Computed values

* aqueous cleavage of the Ge-Si bond of GeH-Si at a corner of a ten-atom cage cut from silicon and capped with H, as on a (111) face, with Si elsewhere (a cluster model of SiGe) by HF2⁻, extra explicit H2O: 3, etchant: 1 mol/L, pathway: direct, no adduct: r2SCAN-D4/SMD//B3LYP-D4 (remark: this method missed its lab check) Gibbs energy change ΔG for forming the prereaction complex from the separated reactants at 25 °C 28.5 kJ/mol, ΔG(separated reactants → TS, 25 °C) for concerted Ge–F formation, Ge–Si cleavage and H transfer 168.8 kJ/mol, Gibbs free energy of the product complex relative to the separated reactants at 25 °C 48.2 kJ/mol
* baddeleyite (zirconium(IV) oxide), F on the O site, charge 0, spin 1/2, on the O site with 3 Zr at a mean 2.09 Å, about C1 symmetry, nucleus: Zr with 7 O at 2.06 to 2.25 Å, 3.41 Å from the atom with the most spin: r2SCAN on HSE06 geometries (remark: hardly checked against measurements for such a metal; the orbital term is left out, and may be large; the isotropic part lacks core polarization; in a test radical the isotropic part was over 25% off the all-electron value) ⁹¹Zr dipolar hyperfine term T (A∥ = a_iso + 2T) 1.23 MHz
* amorphous InGaZnO4 (cooled at 3 K/ps), O atom (bonded to 1 In and 2 Ga at 1.79 to 2.25 Å), defect-free, quenched sample 3: HSE06 on r2SCAN geometries (remark: such values missed their lab check; a learned potential made the glass) nuclear quadrupole coupling constant C_Q of ¹⁷O 5.19 MHz
* gaseous Si(CF3)2, name: bis(trifluoromethyl)silicon: binary-encounter-Bethe (BEB) theory on Hartree-Fock orbitals with an ωB97M-V threshold (remark: not checked against measurements) total ionization cross section at an incident electron energy of 12 eV 0.212 Å², total ionization cross section at an incident electron energy of 15 eV 0.666 Å², total ionization cross section at an incident electron energy of 20 eV 1.63 Å², total ionization cross section at an incident electron energy of 30 eV 4.74 Å², total ionization cross section at an incident electron energy of 50 eV 8.45 Å², total ionization cross section at an incident electron energy of 70 eV 10.1 Å²
* V_O–Cl complex near the a-SiO₂/a-InGaZnO₄ interface, 1.6 Å into the a-SiO₂ from interface 1: HISS (remark: one site in one model; includes a wider rearrangement of the stack; not checked against measurements) energy gain on capture of a free Cl atom (positive if bound), Fermi level at the a-InGaZnO₄ valence band maximum 0.43 eV, binding energy of Cl relative to a free Cl atom (positive if bound), Fermi level at midgap of amorphous InGaZnO₄ 2.21 eV, Cl binding energy with EF at the conduction band edge of a-InGaZnO₄ (free-atom reference, positive = bound) 3.98 eV
* amorphous Al₂O₃ with 7.2 OH groups/nm², C atom (bonded to 2 H, C and N; one of 2 alike) of intact adsorbed trimethyl(pyrrolidino)silane, areal coverage of 0.90 per square nanometer: PBEsol ΔSCF on r2SCAN+rVV10 geometries (remark: its lab check passed, but had no case like this; one small patch, and a learned potential made the glass; the surface is metastable, as it has a lower form; a bond of the surface opens) EB(C 1s) (adsorbate-free surface E_vac = 0, calibrated to one experimental line) 291.06 eV
* random substitutional bcc W₀.₈₃₃Ti₀.₁₆₇ alloy at the midpoint of the (110) GSFE curve for slip vector 1/2[11̄1], before any segregation: RPBE on r2SCAN geometries (remark: not checked against measurements) generalised stacking-fault energy (GSFE) 1535 mJ/m²
* Al/NiSi(010) (single adatom, clean surface, Pnma setting with b shortest): r2SCAN+rVV10 (remark: this method missed its lab check on barriers; the thin slab distorts; the surface is metastable, as it has a lower form) Ed (hopping, easiest direction) 0.869 eV
* transition state of the gas-phase ligand metathesis of Nb(CH₃O)₅ with SiH₂Cl₂ yielding Nb(CH₃O)₄Cl and SiH₂ClOCH₃, singlet channel, step 1 out of 2: ωB97X-D3(BJ) r(Si–O) for the bond made in the reaction 2.69 Å, Mayer bond order of the Si–O bond formed in the reaction 0.09
* aqueous reaction H2O + In(OH)2(OIn(OH)2(H2O))(H2O) → In(OH)3(H2O) + In(OH)3(H2O), 1 M undissociated species in pure water, implicit solvent only: r2SCAN-D4/SMD//B3LYP-D4 (remark: checked against only a few measurements) change in Gibbs energy on reaction at 25 °C 37.1 kJ/mol
* V–Cd pair (neutral atoms, isolated), Φ = V/VC, with VC the bare-nucleus Coulomb repulsion, lowest electronic state found: scalar-relativistic r2SCAN (remark: not checked against measurements; r2SCAN's free V atom has a configuration that isn't the lowest in CCSD(T)) V(r)/[Z₁Z₂e²/(4πε₀r)] at a separation of 1 Å 0.00873, V(r)/[Z₁Z₂e²/(4πε₀r)] at a separation of 1.1 Å 0.00636, V(r)/[Z₁Z₂e²/(4πε₀r)] at a separation of 1.2 Å 0.00468, V(r)/[Z₁Z₂e²/(4πε₀r)] at a separation of 1.3 Å 0.00339, V(r)/[Z₁Z₂e²/(4πε₀r)] at a separation of 1.4 Å 0.00244, V(r)/[Z₁Z₂e²/(4πε₀r)] at a separation of 1.5 Å 0.00176
* gas-phase dissociative ionization e⁻ + NiCp(OH) → Ni(OH)⁺ + Cp + 2 e⁻: r2SCAN-D4//ωB97X-D3(BJ) (remark: not checked against measurements) thermochemical threshold at 0 K 11.98 eV
* HfAl₂O₅ with an amorphous structure, reaction Hf-O + H2O → Hf-OH + H-O of one molecule with one Hf-O bond, at one 2 Å bond picked as typical, with the attacked Hf bonded to 7 O, and the leaving O to 1 Al and 2 Hf at angles of 103° and 121° to the bond, at the transition state: r2SCAN+rVV10 (remark: a learned potential made the glass; other bonds change too; the attacked bond doesn't fully break) Bader charge on the attacked Hf atom 2.62 e, QTAIM charge of the leaving O atom -1.43 e, net atomic charge of the molecule's O from Bader analysis -1.32 e, Bader charge of the transferred hydrogen 0.66 e
* amorphous phase of In-Ga-Zn-O with 3:1:2 cation stoichiometry, O atom (neighbours In at 2.14 Å (which has 6 O), In at 2.15 Å (5 O), In at 2.20 Å (5 O), In at 2.53 Å (5 O); 2.52 Å from the defect) at an O vacancy (charge +1; the missing O was bonded to 3 In; nearest metals In at 2.0 Å, In at 2.0 Å, In at 2.2 Å, Ga at 3.5 Å and Zn at 3.7 Å): LAK on r2SCAN geometries (remark: a learned potential made the glass; this form is never the stable one in HSE06) s-like net spin within the atom's PAW radius 0.008 electrons, α minus β p-electron population in the atom's PAW sphere 0.043 electrons
* Si(111) capped by a monolayer of H, one on each topmost Si, etch step (*Si)GeCl3 + Cl(g) → *Si• + GeCl4(g) (Cl• breaking the last Ge-Si back bond, from the Ge side), in-plane supercell area: 1.15 nm2: r2SCAN+rVV10 (remark: this method missed its lab check on barriers; semilocal DFT tends to lower or remove radicals' barriers; the saddle covers only a later part of the step; without the halogen atom's spin-orbit coupling) ETS − E_separated reactants -0.67 eV
* argutite (germanium(IV) oxide), N on the O site next to a vacant O site, charge +2, spin 1/2, about C2v symmetry, nucleus: Ge with 5 O at 1.85 to 1.87 Å and 1 N at 2.11 Å, 2.11 Å from the atom with the most spin: PBEsol on HSE06 geometries ⁷³Ge quadrupolar coupling constant 17.8 MHz, integrated spin magnetization in the atom's Voronoi volume -0.005 electrons
* AlH(CH₃)₂ on the Al/Ir-terminated (110) surface of IrAl: detailed balance with unit sticking on rev-vdW-DF2 (remark: this method missed its lab check on binding energies; a bond is so stretched that an adsorbate may be little more than its pieces) log10(k_des/s⁻¹) at 200 °C -12.7, log10(k_des/s⁻¹) at 300 °C -7.6, log10(k_des/s⁻¹) at 400 °C -4.0
* aqueous [WOCl(OH)2(H2O)2], distorted octahedral, doublet: B3LYP-D4/C-PCM with no outer waters W–Cl bond distance 2.437 Å, W–oxo bond length 1.719 Å, min. bond length (W-OH) 1.945 Å, largest W–O(hydroxido) bond distance 1.954 Å, length of the shortest W–OH₂ bond 2.190 Å, longest W–O(H2O) bond 2.371 Å
* gaseous CdO, name: cadmium monoxide: r2SCAN-D4//ωB97X-D3(BJ) (remark: not checked against measurements; the neutral has a lower form) vertical ionization energy 8.63 eV, adiabatic ionisation potential (AIP) 8.60 eV, EA_ad 2.16 eV
* interstitially incorporated Ga in amorphous Si₃N₄, q = +1 e, averaged over the simulation cells: HSE06 on r2SCAN geometries (remark: not checked against measurements; a learned potential made the glass; an electronic state is unsure; the guest binds to a flaw of the glass in some cells; a lower path may be missing) Em for migration 10 Å away from the lowest-energy site 4.55 eV
* organosilicate glass (SiCOH) with CH3/Si = 1/3 (Si₃₀C₁₀O₅₅H₃₀ model), reaction Si-O + HF → Si-F + H-O of one molecule with one Si-O bond, at one 1.63 Å bond picked for a low product, with the attacked Si bonded to 3 O and 1 C, and the leaving O to 2 Si at an angle of 151° to the bond, with the molecule beside it, before it reacts: r2SCAN+rVV10 (remark: the glass is a bond-switching model) Bader charge on the attacked Si atom 3.15 e, QTAIM charge of the leaving O atom -1.65 e, net atomic charge of the molecule's F from Bader analysis -0.80 e, Bader charge of the transferred hydrogen 0.75 e
* cobalt metal (Co) [Fm3̄m, no. 225], free-standing 0.61 nm diameter [110] nanowire, 7 atoms per unit cell: PBEsol (remark: a lower magnetic state may have been missed) DOS at EF 1.93 states/(eV atom)
* ordered In₀.₇₅Al₀.₂₅As [P4̄3m, no. 215], Ta on the In site, chemically ordered alloy: HSE06 (remark: spin-orbit coupling matters here, and is left out; less sure for a partly filled d or f shell) (+/2+) thermodynamic transition level above the valence band edge 0.32 eV, (+/2+) thermodynamic transition level below the conduction band edge 0.72 eV, (0/+) thermodynamic transition level above the valence band edge 0.85 eV, (0/+) thermodynamic transition level below the conduction band edge 0.19 eV
* orthorhombic-phase (100) Hf₀.₅Zr₀.₅O₂ on top of a-Al₂O₃, O atom (bonded to 3 Al at 1.76 to 1.98 Å; 2.6 Å from the defect's centre; 2.0 Å into the amorphous Al2O3 from the interface) at interstitial H (charge +1; 1.5 Å into the amorphous Al2O3 from the interface) in a stack: PBEsol ΔSCF on HSE06 geometries (remark: atoms' shifts narrowly missed their lab check; one small model of the interface; the alloy is an ordered stand-in) O 1s binding energy shift with respect to the same atom without the defect 0.23 eV, O 1s binding-energy shift excluding final-state screening, vs. the same atom with no defect 0.21 eV, final-state contribution to the O 1s core-level shift relative to the same atom without the defect 0.02 eV